Formula & Functional & Remark & Mo-I bond length in the transition state (breaking bond) [angstrom] & TS imaginary mode frequency with a frozen slab (absolute value) [cm-1] & net atomic Bader charges summed over the adsorbate in the transition state [e] & ZPE(TS) − ZPE(reactant state) [eV] \\
\hline
*MoO$_2$I → *MoO$_2$ + *I on t-MoSi$_2$(112) (tetragonal phase, Si-terminated) & rev-vdW-DF2 & the surface itself rearranges & 3.29 & 21 & -1.84 & -0.01 \\